Relaxed structures from a DFT study of As on Ga's site next to C on As's site in GaAs (F-43m)

They can include metastable forms, forms that only their symmetry keeps from distorting, and reference structures, such as a clean host or a free molecule. Many lattices were held, and may come from another functional. Learned potentials proposed many of the starting structures, and made any amorphous part.

A supercell with the defect (108 As, 1 C and 107 Ga atoms, charge -1), relaxed in r2SCAN:
216
Lattice="0 0 -17.0037 17.0042 0 0 0 -17.0043 0" pbc="T T T"
Ga 8.497 -14.197 -16.994
Ga 8.561 -8.561 -16.987
Ga 14.2 -8.497 -16.998
As 12.753 -15.495 -15.675
As 15.498 -12.753 -15.674
As 1.403 -15.576 -15.595
As 7.07 -15.6 -15.586
As 4.248 -12.753 -15.589
As 9.865 -12.78 -15.584
As 1.41 -9.92 -15.592
As 7.087 -9.929 -15.585
As 12.783 -9.869 -15.591
As 4.249 -7.086 -15.59
As 9.929 -7.087 -15.586
As 15.6 -7.07 -15.587
As 1.416 -4.241 -15.589
As 7.086 -4.249 -15.59
As 12.753 -4.248 -15.59
As 4.241 -1.416 -15.589
As 9.92 -1.408 -15.592
As 15.576 -1.402 -15.595
Ga 2.822 -16.996 -14.176
Ga 14.149 -16.941 -14.23
Ga 5.666 -14.17 -14.171
Ga 11.307 -14.17 -14.195
Ga 16.943 -14.15 -14.229
Ga 8.497 -11.351 -14.167
Ga 2.826 -11.335 -14.175
Ga 14.171 -11.31 -14.197
Ga 0 -8.499 -14.17
Ga 5.67 -8.504 -14.175
Ga 11.349 -8.502 -14.172
Ga 2.832 -5.664 -14.173
Ga 8.505 -5.669 -14.175
Ga 14.17 -5.667 -14.172
Ga 5.664 -2.832 -14.173
Ga 11.336 -2.825 -14.175
Ga 16.995 -2.822 -14.176
Ga 8.499 0.001 -14.169
As 4.244 -15.585 -12.755
As 9.918 -15.59 -12.751
As 15.575 -15.575 -12.769
As 1.385 -12.755 -12.784
As 12.743 -12.743 -12.782
As 4.249 -9.921 -12.754
As 9.92 -9.921 -12.76
As 15.59 -9.918 -12.753
As 1.417 -7.082 -12.752
As 7.086 -7.086 -12.754
As 4.25 -4.25 -12.753
As 9.921 -4.249 -12.755
As 15.584 -4.244 -12.756
As 1.412 -1.412 -12.756
As 7.083 -1.418 -12.752
As 12.755 -1.384 -12.784
As 7.072 -12.754 -12.742
As 12.754 -7.075 -12.746
Ga 2.816 -14.164 -11.351
Ga 14.155 -14.155 -11.355
Ga 14.164 -2.815 -11.352
Ga 5.665 -17.001 -11.337
Ga 16.994 -16.994 -11.347
Ga 8.501 -14.171 -11.338
Ga -0.001 -11.333 -11.339
Ga 5.657 -11.342 -11.324
Ga 11.339 -11.339 -11.345
Ga 2.834 -8.502 -11.335
Ga 8.507 -8.507 -11.339
Ga 14.171 -8.501 -11.339
Ga 5.669 -5.669 -11.335
Ga 11.342 -5.659 -11.327
Ga 17.001 -5.664 -11.338
Ga 2.83 -2.83 -11.339
Ga 8.503 -2.834 -11.335
Ga 11.333 0.001 -11.338
As 1.411 -15.584 -9.924
As 7.085 -15.587 -9.916
As 12.752 -15.582 -9.925
As 4.237 -12.755 -9.912
As 9.92 -12.752 -9.921
As 15.582 -12.752 -9.925
As 1.418 -9.92 -9.916
As 7.084 -9.92 -9.918
As 12.753 -9.919 -9.921
As 4.252 -7.086 -9.917
As 9.92 -7.084 -9.918
As 15.587 -7.085 -9.917
As 7.086 -4.252 -9.917
As 1.416 -4.25 -9.92
As 12.755 -4.237 -9.913
As 4.25 -1.416 -9.919
As 9.92 -1.418 -9.915
As 15.584 -1.411 -9.924
Ga 2.832 -17.001 -8.505
Ga 8.505 -17.002 -8.497
Ga 14.167 -16.998 -8.505
Ga 5.675 -14.168 -8.493
Ga 11.341 -14.165 -8.5
Ga 16.998 -14.167 -8.504
Ga 2.824 -11.339 -8.487
Ga 8.504 -11.338 -8.499
Ga 14.165 -11.34 -8.5
Ga -0.001 -8.504 -8.498
Ga 5.67 -8.504 -8.497
Ga 11.338 -8.504 -8.499
Ga 2.834 -5.669 -8.5
Ga 8.505 -5.669 -8.497
Ga 14.168 -5.674 -8.494
Ga 5.669 -2.834 -8.5
Ga 11.34 -2.825 -8.487
Ga 17.001 -2.832 -8.505
As 4.252 -15.586 -7.083
As 9.924 -15.585 -7.082
As 15.588 -15.588 -7.09
As 1.4 -12.752 -7.073
As 7.106 -12.759 -7.065
As 12.754 -12.754 -7.079
As 4.253 -9.922 -7.079
As 9.921 -9.921 -7.084
As 15.586 -9.924 -7.083
As 1.418 -7.087 -7.082
As 7.087 -7.086 -7.079
As 12.759 -7.104 -7.067
As 4.253 -4.253 -7.083
As 9.922 -4.252 -7.078
As 15.587 -4.251 -7.084
As 1.418 -1.418 -7.087
As 7.087 -1.418 -7.082
As 12.752 -1.399 -7.073
Ga 5.674 -17.001 -5.663
Ga 2.83 -14.169 -5.668
Ga 14.18 -14.179 -5.659
Ga 5.677 -11.339 -5.661
Ga 11.334 -11.333 -5.654
Ga 2.833 -8.507 -5.659
Ga 8.508 -8.507 -5.662
Ga 5.671 -5.67 -5.661
Ga 11.34 -5.676 -5.662
Ga 17.002 -5.673 -5.663
Ga 2.836 -2.835 -5.666
Ga 8.507 -2.832 -5.659
Ga 14.169 -2.829 -5.669
Ga 0 0 -5.672
Ga 11.345 -16.974 -5.638
Ga 8.547 -14.167 -5.63
Ga 16.976 -11.344 -5.639
Ga 14.168 -8.545 -5.632
As 1.418 -15.589 -4.254
As 4.25 -12.753 -4.25
As 12.754 -4.249 -4.251
As 15.589 -1.417 -4.254
As 7.093 -15.581 -4.247
As 12.753 -15.546 -4.217
As 9.993 -12.775 -4.198
As 15.549 -12.752 -4.218
As 12.777 -9.992 -4.2
As 1.409 -9.922 -4.247
As 7.098 -9.928 -4.242
As 4.256 -7.09 -4.244
As 9.929 -7.097 -4.243
As 15.582 -7.092 -4.248
As 1.418 -4.253 -4.249
As 7.091 -4.255 -4.244
As 4.254 -1.417 -4.248
As 9.923 -1.407 -4.246
Ga 8.552 -16.951 -2.823
Ga 14.176 -16.991 -2.848
Ga 5.671 -14.166 -2.83
Ga 16.992 -14.176 -2.848
Ga 8.532 -11.36 -2.84
Ga 2.828 -11.341 -2.83
Ga 16.955 -8.55 -2.825
Ga 5.681 -8.51 -2.827
Ga 11.361 -8.531 -2.842
Ga 2.828 -5.681 -2.83
Ga 8.511 -5.681 -2.826
Ga 14.167 -5.67 -2.831
Ga -0.001 -2.831 -2.834
Ga 5.683 -2.826 -2.829
Ga 11.341 -2.827 -2.83
Ga 2.832 0.001 -2.834
Ga 11.581 -13.985 -2.675
Ga 13.99 -11.578 -2.678
C 12.814 -12.808 -1.544
As 4.25 -15.587 -1.418
As 9.992 -15.505 -1.434
As 15.535 -15.534 -1.426
As 1.403 -12.752 -1.419
As 7.093 -12.759 -1.415
As 9.989 -9.987 -1.424
As 15.509 -9.991 -1.436
As 4.25 -9.921 -1.417
As 1.393 -7.107 -1.424
As 7.121 -7.121 -1.403
As 12.759 -7.092 -1.416
As 4.254 -4.253 -1.417
As 9.922 -4.25 -1.417
As 15.587 -4.249 -1.418
As 1.401 -1.4 -1.416
As 7.109 -1.391 -1.423
As 12.752 -1.402 -1.419
Ga 13.972 -13.969 -0.271
As 11.669 -11.669 -0.278
Ga 11.329 -16.973 -0.003
Ga 16.964 -16.964 -0.012
Ga 2.827 -14.165 -0.008
Ga 5.671 -11.342 -0.005
Ga 16.975 -11.328 -0.003
Ga 2.827 -8.505 -0.003
Ga 0.008 -5.663 0.001
Ga 5.683 -5.682 -0.003
Ga 11.343 -5.671 -0.006
Ga 2.827 -2.827 -0.003
Ga 8.506 -2.826 -0.003
Ga 14.165 -2.826 -0.009
Ga 5.663 -0.007 0.001

A supercell with the defect (220 As, 1 C and 219 Ga atoms, charge -1), relaxed in r2SCAN:
440
Lattice="8.5021 17.0043 -14.1698 -17.0042 -14.1703 -8.5019 -5.6681 22.6724 5.6679" pbc="T T T"
As -7.082 4.254 -21.254
Ga -8.486 5.684 -19.833
Ga -5.618 8.553 -19.825
Ga -8.495 11.341 -19.833
As -9.914 4.259 -18.424
As -7.06 7.112 -18.427
As -9.919 9.918 -18.422
As -4.179 9.999 -18.438
As -7.073 12.75 -18.421
As -9.914 15.587 -18.42
Ga -0.188 11.525 -17.269
As -2.509 13.844 -17.306
Ga -11.334 0.002 -17.002
Ga -8.503 2.837 -17.005
Ga -11.341 5.665 -17.005
Ga -5.665 5.678 -17.004
Ga -8.507 8.492 -17.004
Ga -2.84 8.535 -17.005
Ga -11.335 11.336 -17.005
Ga -5.67 11.311 -16.996
Ga -8.493 14.165 -17.01
Ga -11.334 17.003 -17.005
Ga -5.621 16.958 -17.001
Ga -8.487 19.824 -17.008
Ga -11.333 22.67 -17.004
As -1.409 10.002 -15.669
As 1.334 12.746 -15.669
As -12.753 -1.416 -15.588
As -9.916 1.419 -15.584
As -12.752 4.249 -15.583
As -7.086 4.254 -15.591
As -9.926 7.077 -15.589
As -4.248 7.095 -15.593
As -12.754 9.919 -15.587
As -7.1 9.903 -15.588
As -4.283 12.714 -15.582
As -9.917 12.754 -15.59
As -12.756 15.588 -15.59
As -7.078 15.578 -15.588
As -1.38 15.616 -15.587
As 4.244 15.586 -15.594
As -9.917 18.419 -15.589
As -4.242 18.414 -15.588
As -12.755 21.254 -15.588
As -7.084 21.252 -15.586
As -9.918 24.09 -15.587
Ga -11.338 -2.833 -14.167
Ga -14.168 0.001 -14.168
Ga -8.501 0.001 -14.166
Ga -11.334 2.834 -14.165
Ga -5.669 2.837 -14.171
Ga -14.17 5.667 -14.167
Ga -8.505 5.664 -14.168
Ga -2.835 5.679 -14.175
Ga -11.337 8.501 -14.169
Ga -5.669 8.502 -14.171
Ga -0.017 8.561 -14.225
Ga -14.169 11.338 -14.169
Ga -8.5 11.335 -14.171
Ga -2.853 11.327 -14.19
Ga 2.776 11.354 -14.226
Ga -11.335 14.171 -14.174
Ga -5.662 14.157 -14.176
Ga 0.009 14.19 -14.19
Ga 5.657 14.171 -14.174
Ga -14.175 17.006 -14.174
Ga -8.495 17 -14.176
Ga -2.819 16.998 -14.179
Ga 2.833 17.005 -14.172
Ga -11.334 19.837 -14.172
Ga -5.664 19.831 -14.174
Ga -0.001 19.835 -14.173
Ga -14.173 22.673 -14.171
Ga -8.501 22.671 -14.17
Ga -2.834 22.67 -14.171
Ga -11.333 25.51 -14.168
Ga -5.666 25.51 -14.169
Ga -8.494 28.351 -14.163
As -12.754 -4.253 -12.751
As -9.918 -1.417 -12.751
As -4.251 4.255 -12.757
As -12.754 7.083 -12.75
As -7.088 7.082 -12.755
As -1.414 7.115 -12.783
As -15.586 9.92 -12.753
As -9.921 9.919 -12.753
As -4.252 9.913 -12.75
As 1.406 9.931 -12.767
As -12.752 12.755 -12.752
As -1.424 12.76 -12.78
As 4.221 12.75 -12.783
As -15.586 15.588 -12.751
As -9.919 15.588 -12.757
As -4.245 15.585 -12.763
As 7.082 15.586 -12.757
As -12.756 18.421 -12.757
As -7.083 18.418 -12.755
As 4.251 18.422 -12.755
As -15.596 21.253 -12.761
As -9.92 21.254 -12.753
As -4.251 21.252 -12.753
As 1.415 21.255 -12.756
As 7.089 21.256 -12.752
As -12.754 24.09 -12.755
As -7.085 24.091 -12.753
As -1.418 24.089 -12.753
As 4.249 24.09 -12.753
As -9.917 26.928 -12.753
As -4.251 26.928 -12.751
As 1.412 26.93 -12.754
As -7.086 29.775 -12.753
As -12.75 1.417 -12.75
As -7.083 1.417 -12.749
As -9.916 4.244 -12.743
As -7.092 12.753 -12.748
As 1.424 15.587 -12.749
As -1.414 18.425 -12.746
Ga -0.013 11.351 -11.353
Ga -14.169 -8.499 -11.332
Ga -11.331 -5.664 -11.33
Ga -14.169 -2.834 -11.33
Ga -8.507 -2.839 -11.328
Ga -11.333 0 -11.329
Ga -5.67 -0.002 -11.329
Ga -14.17 2.832 -11.332
Ga -8.503 2.821 -11.319
Ga -11.337 5.666 -11.332
Ga -5.672 5.666 -11.336
Ga -14.171 8.501 -11.334
Ga -8.503 8.501 -11.336
Ga -2.836 8.5 -11.339
Ga -11.336 11.337 -11.334
Ga -5.668 11.335 -11.34
Ga -14.168 14.172 -11.333
Ga -8.508 14.167 -11.333
Ga -2.828 14.167 -11.348
Ga 2.838 14.175 -11.337
Ga -17.007 17.007 -11.337
Ga -11.337 17.004 -11.34
Ga -5.662 16.998 -11.344
Ga 0.005 17.005 -11.338
Ga 5.671 17.009 -11.338
Ga -14.175 19.838 -11.34
Ga -8.5 19.836 -11.338
Ga -2.829 19.841 -11.332
Ga 2.832 19.838 -11.338
Ga -11.337 22.673 -11.336
Ga -5.668 22.672 -11.337
Ga 0 22.672 -11.336
Ga 5.669 22.674 -11.336
Ga -8.501 25.511 -11.336
Ga -2.834 25.51 -11.336
Ga 2.832 25.51 -11.337
Ga -5.673 28.354 -11.342
Ga -0.013 28.353 -11.342
Ga -2.872 31.212 -11.347
As -15.584 -9.919 -9.915
As -12.75 -7.083 -9.917
As -15.562 -4.257 -9.895
As -9.919 -4.253 -9.91
As -12.751 -1.418 -9.919
As -7.087 -1.422 -9.914
As -15.587 1.413 -9.917
As -9.912 1.393 -9.894
As -4.25 1.417 -9.916
As -12.752 4.247 -9.917
As -7.084 4.247 -9.913
As -1.418 4.259 -9.929
As -15.588 7.083 -9.916
As -9.919 7.084 -9.917
As -4.252 7.081 -9.92
As 1.414 7.09 -9.926
As -12.753 9.919 -9.918
As -7.085 9.919 -9.919
As -1.418 9.923 -9.926
As -15.586 12.754 -9.918
As -9.924 12.754 -9.911
As -4.249 12.755 -9.926
As 1.415 12.755 -9.925
As -12.751 15.588 -9.917
As -7.086 15.588 -9.924
As -1.416 15.587 -9.924
As 4.257 15.59 -9.916
As -15.589 18.421 -9.918
As -9.921 18.42 -9.922
As -4.252 18.42 -9.921
As 1.419 18.421 -9.916
As -12.756 21.255 -9.92
As -7.086 21.254 -9.919
As -1.416 21.259 -9.912
As 4.249 21.255 -9.922
As -9.919 24.09 -9.92
As -4.251 24.09 -9.919
As 1.416 24.091 -9.919
As -7.084 26.929 -9.921
As -1.419 26.93 -9.919
As 4.251 26.925 -9.921
As -4.259 29.772 -9.924
As 1.411 29.761 -9.922
As -1.432 32.601 -9.928
As 4.25 32.59 -9.919
As 1.412 35.425 -9.921
Ga -16.996 -8.498 -8.495
Ga -14.125 -5.664 -8.46
Ga -16.994 -2.832 -8.498
Ga -11.34 -2.829 -8.486
Ga -14.167 -0.005 -8.498
Ga -8.506 -0.045 -8.46
Ga -17.005 2.831 -8.501
Ga -11.337 2.826 -8.499
Ga -5.671 2.827 -8.494
Ga -14.169 5.663 -8.5
Ga -8.503 5.666 -8.499
Ga -2.838 5.665 -8.502
Ga -17.004 8.504 -8.5
Ga -11.336 8.501 -8.5
Ga -5.668 8.5 -8.502
Ga -0.002 8.507 -8.507
Ga -14.168 11.337 -8.5
Ga -8.501 11.336 -8.5
Ga -2.835 11.337 -8.506
Ga 2.829 11.339 -8.505
Ga -17.005 14.171 -8.501
Ga -11.338 14.171 -8.495
Ga -5.668 14.17 -8.508
Ga 0.001 14.172 -8.505
Ga -14.17 17.004 -8.499
Ga -8.502 17.003 -8.505
Ga -2.834 17.002 -8.506
Ga 2.836 17.004 -8.499
Ga -11.338 19.837 -8.502
Ga -5.669 19.836 -8.502
Ga 0.001 19.838 -8.5
Ga -8.503 22.672 -8.501
Ga -2.835 22.676 -8.499
Ga 2.834 22.672 -8.502
Ga -5.668 25.511 -8.504
Ga 0 25.511 -8.502
Ga 2.831 28.343 -8.506
Ga -2.84 28.353 -8.507
Ga -0.012 31.182 -8.51
Ga 2.831 34.01 -8.505
As -12.747 -9.91 -7.077
As -15.577 -7.081 -7.078
As -9.919 -7.047 -7.054
As -18.418 -4.25 -7.085
As -15.579 -1.424 -7.08
As -18.415 1.413 -7.078
As -12.748 1.409 -7.084
As -7.089 1.406 -7.079
As -15.586 4.244 -7.083
As -9.919 4.248 -7.085
As -4.251 4.246 -7.08
As -18.421 7.084 -7.084
As -12.755 7.083 -7.085
As -7.085 7.084 -7.083
As -1.419 7.085 -7.089
As -15.588 9.923 -7.083
As -9.919 9.919 -7.085
As -4.25 9.919 -7.085
As 1.415 9.918 -7.085
As -18.423 12.754 -7.085
As -12.755 12.753 -7.081
As -7.083 12.755 -7.085
As -1.417 12.754 -7.088
As -15.588 15.587 -7.085
As -9.917 15.589 -7.082
As -4.253 15.587 -7.088
As 1.418 15.587 -7.084
As -12.754 18.421 -7.082
As -7.091 18.422 -7.084
As -1.418 18.419 -7.086
As -9.921 21.254 -7.083
As -4.253 21.254 -7.085
As 1.417 21.255 -7.082
As -7.085 24.091 -7.087
As -1.416 24.093 -7.083
As -4.251 26.929 -7.088
As 1.418 26.926 -7.084
As -1.419 29.762 -7.086
As 1.41 32.592 -7.091
As -12.677 -4.271 -7.028
As -9.899 -1.492 -7.028
Ga -19.834 -2.833 -5.668
Ga -14.145 -2.847 -5.68
Ga -16.99 -0.005 -5.663
Ga -11.325 -0.024 -5.682
Ga -5.715 -0.049 -5.657
Ga -19.835 2.833 -5.666
Ga -14.168 2.819 -5.666
Ga -8.508 2.826 -5.664
Ga -2.847 2.819 -5.661
Ga -17.003 5.664 -5.668
Ga -11.336 5.665 -5.669
Ga -5.669 5.666 -5.665
Ga -0.006 5.667 -5.668
Ga -19.836 8.505 -5.665
Ga -14.171 8.502 -5.668
Ga -8.503 8.501 -5.667
Ga -2.832 8.502 -5.666
Ga 2.834 8.503 -5.667
Ga -17.002 11.345 -5.661
Ga -11.335 11.337 -5.668
Ga -5.666 11.337 -5.668
Ga -0.001 11.338 -5.668
Ga -14.173 14.169 -5.663
Ga -8.499 14.171 -5.666
Ga -2.835 14.171 -5.671
Ga -11.335 17.005 -5.663
Ga -5.67 17.004 -5.67
Ga 0 17.003 -5.668
Ga -8.511 19.835 -5.66
Ga -2.834 19.837 -5.669
Ga -5.671 22.672 -5.667
Ga 0 22.673 -5.667
Ga -8.505 25.509 -5.67
Ga -2.834 25.511 -5.669
Ga -0.001 28.345 -5.668
Ga -5.674 28.359 -5.687
Ga -2.843 31.185 -5.679
Ga -0.019 34.013 -5.686
Ga -11.088 -5.486 -5.504
Ga -8.681 -3.081 -5.505
C -9.842 -4.326 -4.359
As -12.716 -1.454 -4.276
As -7.158 -1.491 -4.272
As -9.917 1.404 -4.252
As -4.274 1.391 -4.255
As -12.755 4.246 -4.254
As -7.085 4.248 -4.252
As -21.254 7.085 -4.25
As -15.587 7.084 -4.251
As -9.921 7.083 -4.251
As 1.415 7.083 -4.251
As -12.754 9.92 -4.253
As -7.084 9.919 -4.252
As -9.916 12.753 -4.252
As 1.418 12.752 -4.251
As -12.751 15.584 -4.255
As -1.418 15.587 -4.253
As -4.253 18.421 -4.253
As -1.418 21.254 -4.251
As -4.252 24.091 -4.254
As -1.416 26.926 -4.251
As -1.422 32.593 -4.255
As -15.562 1.391 -4.24
As -18.415 4.244 -4.247
As -1.421 4.244 -4.249
As -4.25 7.084 -4.249
As -18.419 9.924 -4.247
As -1.411 9.917 -4.245
As -15.594 12.767 -4.237
As -4.249 12.754 -4.25
As -7.083 15.588 -4.249
As -9.931 18.423 -4.235
As 1.417 18.419 -4.25
As -7.089 21.255 -4.248
Ga -5.698 -2.828 -2.834
Ga -8.476 -0.002 -2.832
Ga -2.841 -0.001 -2.834
Ga -11.332 2.825 -2.842
Ga -5.658 2.838 -2.833
Ga 0.002 2.836 -2.829
Ga -14.169 5.665 -2.835
Ga -8.502 5.665 -2.835
Ga -2.828 5.672 -2.831
Ga -17.001 8.505 -2.831
Ga -11.337 8.503 -2.834
Ga -5.668 8.503 -2.833
Ga 0.015 8.506 -2.819
Ga -19.832 11.344 -2.826
Ga -14.171 11.34 -2.836
Ga -8.5 11.337 -2.834
Ga -2.831 11.338 -2.832
Ga -16.999 14.199 -2.807
Ga -11.336 14.169 -2.836
Ga -5.666 14.172 -2.831
Ga 0.001 14.17 -2.834
Ga -14.16 16.996 -2.825
Ga -8.504 17.004 -2.832
Ga -2.836 17.004 -2.835
Ga -11.363 19.832 -2.806
Ga -5.671 19.837 -2.833
Ga 0 19.837 -2.834
Ga -8.508 22.669 -2.827
Ga -2.835 22.673 -2.834
Ga -5.672 25.51 -2.839
Ga 0.002 25.509 -2.834
Ga -2.837 28.344 -2.838
As -7.072 1.429 -1.421
As -1.418 1.417 -1.418
As -9.921 4.248 -1.421
As -4.244 4.257 -1.418
As -12.754 7.085 -1.417
As -7.086 7.084 -1.418
As -1.411 7.087 -1.412
As -15.586 9.923 -1.415
As -9.919 9.921 -1.418
As -4.249 9.92 -1.417
As -12.753 12.752 -1.422
As -7.084 12.754 -1.416
As -1.413 12.752 -1.415
As -9.918 15.585 -1.42
As -4.248 15.587 -1.413
As -12.789 18.421 -1.384
As -7.087 18.421 -1.414
As -1.418 18.419 -1.418
As -9.927 21.251 -1.411
As -4.252 21.255 -1.417
As -7.086 24.091 -1.417
As -1.416 24.09 -1.419
As -4.254 26.925 -1.42
As -1.419 29.757 -1.419
Ga 0 0.002 0.001
Ga -2.832 2.836 0.001
Ga -5.668 5.668 -0.001
Ga -8.503 8.503 -0.001
Ga -2.832 8.504 0.002
Ga -11.337 11.341 -0.002
Ga -5.666 11.338 0
Ga -14.164 14.184 -0.013
Ga -8.506 14.171 -0.001
Ga -2.828 14.171 0.004
Ga -11.349 16.997 -0.012
Ga -5.669 17.004 0.002
Ga -8.511 19.833 0.007
Ga -2.835 19.837 0
Ga -5.669 22.673 0.002
Ga -2.835 25.508 -0.001
As -9.94 12.774 1.417
As -4.25 12.754 1.418
As -12.799 15.632 1.41
As -7.089 15.588 1.417
As -9.935 18.421 1.415
As -4.251 18.42 1.42
As -7.087 21.255 1.417
As -4.25 24.091 1.418
Ga -5.67 14.172 2.832
Ga -8.513 17.011 2.826
Ga -5.67 19.839 2.835
